When a Ga atom (bonded to 4 O at 1.82 to 1.89 Å) (the 2nd highest in coupling of 3 such) in InGaZnO₄ (amorphous, low density, 5.24 g/cm³) (quenched sample no. 7, free of defects) is calculated with LAK on r2SCAN geometries (remark: such values missed their lab check; a learned potential made the glass), the quadrupole coupling C_Q of ⁷¹Ga is 19.2 MHz.